Calculated properties

Formula; Symmetry; Case; Theory; Result
ZnScAlSe2Te2; C2; -; HSE; computed minimum direct energy gap 1.960 eV
Al4InP2Sb3; Imm2; +1.5% uniaxial strain along [001]; HSE; "maximum distance from Al to its first-shell neighbors 2.677 Å; average transverse strain -0.475 %"